Compound & Space group & System & Functional & Result \\
\hline
cesium potassium antimonide & No. 225 & biaxially strained by -3% in the (001) plane, cell otherwise fixed & PET-OMat-S+D3(BJ) (machine-learned potential) & energy relative to the unstrained cell 8.149 meV/atom; mean in-plane stress, positive in tension -1.185 GPa \\
LiBaSeH & P4/nmm & - & MACE-MPA-0 (machine-learned potential) & formation energy -1.07 eV per atom \\
BrClCsCu & No. 63 & - & AM05 & calculated band gap 1.61 eV \\
AuCuHfIn & No. 216 & - & GGA-PBEsol & formation energy -0.30 eV per atom \\
AuBaSiZn$_{2}$ & No. 107 & - & PET-OMat-S (machine-learned potential) & volume 22.1 Å³ per atom \\
AlGa4As5 & R3m & - & r²SCAN & volume 22.8 Å³ per atom \\
Na$_{2}$O$_{2}$Zn & No. 139 & - & DFT-LDA & calculated band gap 1.66 eV \\
CdPbSSe & No. 160 & - & mBEEF & hole mass (harmonic mean over directions) 0.816 m_e \\